Calculated properties

Task: estimate the transition-state theory on rev-vdW-DF2//r2SCAN+rVV10 result for the reaction [C5H7O2]* + HfCl4 → Cl* + [C5H7O2]HfCl3* at a full inhibitor layer of acetylacetone (enol) (bound by Hacac + OH* → C5H7O2* + H2O; 3.3 per nm²) on amorphous HfO₂ film surface with an areal OH density of 6.7/nm² (surface cell area 1.19 nm², p = 10 Pa) (remark: not checked against measurements; from a constrained structure, not a true saddle; in the adsorbed product the ligand only bridges to the surface; one patch of a glass that a learned potential made; the product can fall back, so it assumes a further step that takes 1 s; the top may be a constrained point on the way into the layer; with estimated vibrations).
Answer: log10 of the net rate per site in s⁻¹, ignoring competing reactions (150 °C) 2.5, log10 of the net rate per site in s⁻¹, ignoring competing reactions (250 °C) 1.1 and log10 of the net rate per site in s⁻¹, ignoring competing reactions (350 °C) -1.2